First-principles data

Task: estimate the BEEF-vdW result for Sc4AuAg2Cd in R-3m.
Answer: cell volume per atom 21 Å³/atom

Task: estimate the PET-MAD-S 1.6 (machine-learned potential) result for Mg₂LaTaO₆ (magnesium lanthanum tantalum oxide) in R-3, #148 (at 7.5 GPa).
Answer: cell volume per atom 12 Å³/atom